{"formula": "CrRu2Be", "sg": "Fm-3m", "xc": "DFT-r2SCAN", "magnetic moment [μ_B/atom]": 0.0}
{"formula": "KFe2S2", "sg": "I4/mmm", "xc": "DFT-HSE06", "calculated E_gap [eV]": 1.4}
{"formula": "NBrCl4", "sg": "R3m", "xc": "optB86b-vdW", "average volume per atom [A^3/atom]": 25}
{"formula": "SrTeO3", "sg": "R3m", "xc": "DFT-HSE06", "calculated E_gap [eV]": 2.3}